Task: estimate the HSEsol result for ordered In2Al0.5Ga2.5As4Bi [C2, monoclinic] (remark: doubtful: it includes the strain energy of another functional's geometry).
Answer: energy of mixing from In2Al3As4Bi and In2Ga3As4Bi in the I-4m2 structure 5.474 meV/atom

Task: estimate the optB88-vdW result for ordered In2Al2.5Ga0.5As4Bi [C2, monoclinic] (remark: doubtful: it includes the strain energy of another functional's geometry).
Answer: energy of mixing from In2Al3As4Bi and In2Ga3As4Bi in the I-4m2 structure -2.115 meV/atom